DFT results

* CaSn$_2$P$_2$ (No. 166): DFT-r2SCAN net spin moment 0.00 μB/atom
* Rb$_3$TeO$_3$F$_3$ (No. 146): DFT-r2SCAN net spin moment 0.00 μB/atom
* LaMgGeH (P4/nmm): DFT-HSE06 net spin moment 0.00 μB/atom
* Cu$_2$AlBSe$_4$ (No. 82): DFT-HSE06 net spin moment 0.00 μB/atom
* 1T-Nb2CS2 (P-3m1): r²SCAN+D3 net spin moment 0.00 μB/atom
* (PCl4)(TeCl5) (P4/n): r²SCAN+D4 net spin moment 0.00 μB/atom
* Cs2BiSe6 (R-3): r²SCAN+rVV10 net spin moment 0.00 μB/atom
* Cu$_3$TaTe$_2$Se$_2$ (No. 35): DFT-r2SCAN net spin moment 0.00 μB/atom
* K$_3$Pd$_2$As$_4$ (No. 38): r²SCAN+rVV10 net spin moment 0.00 μB/atom
* Cs$_2$LiPS$_4$ (No. 15): DFT-r2SCAN net spin moment 0.00 μB/atom
* Cu$_2$FeGaS$_4$ (No. 82): r²SCAN+rVV10 net spin moment 0.00 μB/atom
* delafossite CuScO2 (R-3m): r²SCAN+rVV10 net spin moment 0.00 μB/atom
* In$_2$TiS$_2$ (No. 164): r²SCAN+rVV10 net spin moment 0.00 μB/atom
* BeThO3 (Pm-3m): DFT-HSE06 net spin moment 0.00 μB/atom
* CsCd$_4$Sb$_2$I$_3$ (No. 115): r²SCAN+rVV10 net spin moment 0.00 μB/atom
* RaSbO$_3$ (No. 225): r²SCAN+rVV10 net spin moment 0.00 μB/atom